Task: estimate the r²SCAN result for an O atom (bonded to 1 In and 3 Zn; 3.70 Å from the defect) at an O vacancy holding two H (charge 0; as two H on metals; the missing O was bonded to 2 In and 2 Zn; nearest metals Zn at 1.9 Å, In at 2.2 Å, Zn at 2.5 Å, In at 2.5 Å and Zn at 3.0 Å) in a-InGaZnO (In:Ga:Zn = 3:1:1) (remark: such values missed their lab check; a learned potential made the glass).
Answer: ¹⁷O quadrupolar coupling constant C_Q 1.15 MHz and electric field gradient asymmetry parameter 0.86

Q: What does HSE06 on r2SCAN geometries give for an O atom (bonded to 2 In and 1 Ga; 2.68 Å from the defect) at an O vacancy holding one H (charge +1; as H on metal; the missing O was bonded to 3 In and 1 Zn; nearest metals Zn at 2.1 Å, In at 2.1 Å, In at 2.6 Å, In at 2.8 Å and Ga at 3.0 Å) in amorphous InGaZnO4 (remark: such values missed their lab check; a learned potential made the glass; the structure isn't a minimum in HSE06)?
A: The ¹⁷O quadrupolar coupling constant C_Q is 6.57 MHz.

Q: What does r2SCAN with semicore states give for an O atom (bonded to 1 In and 3 Zn at 1.92 to 2.14 Å) in amorphous indium zinc oxide with an atomic In:Zn ratio of 2:1 (pristine, quenched model 2) (remark: such values missed their lab check; a learned potential made the glass)?
A: The ¹⁷O quadrupolar coupling constant C_Q is 1.38 MHz.

Task: estimate the HSE06 on r2SCAN geometries result for an O atom (bonded to 2 In and 1 Ga; 3.56 Å from the defect) at an O vacancy holding one H (charge -1; as H on metal; the missing O was bonded to 1 In and 2 Ga; nearest metals Ga at 1.9 Å, Ga at 2.0 Å, In at 2.2 Å, In at 3.1 Å and Ga at 3.2 Å) in amorphous indium gallium oxide with an atomic In:Ga ratio of 1:1 (remark: such values missed their lab check; a learned potential made the glass; it may ionize in a larger cell; metals trap two of the electrons, and in HSE06 such forms are almost never as stable as charge +1).
Answer: ¹⁷O quadrupolar coupling constant C_Q -2.76 MHz

Task: estimate the LAK on r2SCAN geometries result for an O atom (of a hydroxyl; neighbours Zn at 2.08 Å (which has 5 O), In at 2.27 Å (6 O), In at 2.32 Å (6 O); H at 0.971 Å; 0.97 Å from the defect) at interstitial H (charge +1; as a hydroxyl; nearest metals Zn at 2.4 Å, In at 2.5 Å, In at 2.8 Å, Ga at 2.9 Å and Zn at 2.9 Å) in a-InGaZnO (In:Ga:Zn = 1:3:2) (remark: such values missed their lab check; a learned potential made the glass).
Answer: ¹⁷O quadrupolar coupling constant C_Q -6.26 MHz and electric field gradient asymmetry parameter 0.28

Q: What does HSE06 on r2SCAN geometries give for an O atom (bonded to 2 In, 1 Ga and 1 Zn; to 2 In and 1 Ga without the defect; 3.19 Å from the defect) at interstitial H (charge -1; as a hydroxyl; nearest metals In at 2.4 Å, In at 2.6 Å, Zn at 2.6 Å, In at 2.6 Å and In at 3.3 Å) in amorphous In-Ga-Zn oxide (In:Ga:Zn = 2:1:1) (remark: such values missed their lab check; a learned potential made the glass; it may ionize in a larger cell; metals trap two of the electrons, and in HSE06 such forms are almost never as stable as charge +1)?
A: The ¹⁷O quadrupolar coupling constant C_Q is 3.65 MHz.

Task: estimate the r2SCAN with semicore states result for an O atom (bonded to 3 Ga at 1.83 to 1.97 Å) in a-InGaZnO (In:Ga:Zn = 1:4:1) (pristine, quenched model 2) (remark: such values missed their lab check; a learned potential made the glass).
Answer: ¹⁷O quadrupolar coupling constant C_Q -4.75 MHz

Q: What does r²SCAN give for an O atom (bonded to 1 In, 1 Ga and 1 Zn; 2.28 Å from the defect) at interstitial H (charge -1; as a hydroxyl; nearest metals Zn at 2.6 Å, Ga at 2.6 Å, In at 2.8 Å, Ga at 2.9 Å and Zn at 3.3 Å) in a-InGaZnO (In:Ga:Zn = 3:2:1) (remark: such values missed their lab check; a learned potential made the glass; metals trap two of the electrons, and in HSE06 such forms are almost never as stable as charge +1; includes a lasting rearrangement of the glass)?
A: The ¹⁷O quadrupolar coupling constant C_Q is -3.35 MHz and the electric field gradient asymmetry parameter is 0.85.

Q: What does r²SCAN give for an O atom (bonded to 1 In, 1 Ga and 2 Zn; 2.88 Å from the defect) at interstitial H (charge -1; as H on metal; nearest metals Ga at 1.8 Å, Zn at 1.9 Å, In at 2.0 Å, Ga at 3.3 Å and Zn at 3.7 Å) in a-InGaZnO (In:Ga:Zn = 2:2:1) (remark: such values missed their lab check; a learned potential made the glass; usually not the lowest form at this charge)?
A: The ¹⁷O quadrupolar coupling constant C_Q is -3.58 MHz and the electric field gradient asymmetry parameter is 0.19.

Task: estimate the LAK on r2SCAN geometries result for an O atom (bonded to 2 In and 1 Ga; to 2 In and 2 Ga without the defect; 2.52 Å from the defect) at interstitial H (charge -1; as a hydroxyl; nearest metals Ga at 2.4 Å, In at 2.5 Å, Ga at 2.8 Å, Ga at 2.9 Å and In at 3.0 Å) in a-InGaZnO (In:Ga:Zn = 1:2:1) (remark: such values missed their lab check; a learned potential made the glass; it may ionize in a larger cell; metals trap two of the electrons, and in HSE06 such forms are almost never as stable as charge +1; includes a lasting rearrangement of the glass).
Answer: ¹⁷O quadrupolar coupling constant C_Q 4.42 MHz

Q: What does LAK on r2SCAN geometries give for an O atom (bonded to 1 In and 3 Zn at 1.95 to 2.12 Å) in a-InGaZnO (In:Ga:Zn = 2:1:2) (pristine, quenched model 4) (remark: such values missed their lab check; a learned potential made the glass)?
A: The ¹⁷O quadrupolar coupling constant C_Q is 4.39 MHz.

Q: What does r²SCAN give for an O atom (bonded to 1 In, 1 Ga and 1 Zn; 2.71 Å from the defect) at interstitial H (charge -1; as H on metal; nearest metals Zn at 1.7 Å, In at 1.8 Å, Zn at 2.6 Å, Zn at 3.1 Å and Ga at 3.2 Å) in a-InGaZnO (In:Ga:Zn = 5:1:3) (remark: such values missed their lab check; a learned potential made the glass; usually not the lowest form at this charge)?
A: The ¹⁷O quadrupolar coupling constant C_Q is 3.66 MHz and the electric field gradient asymmetry parameter is 0.86.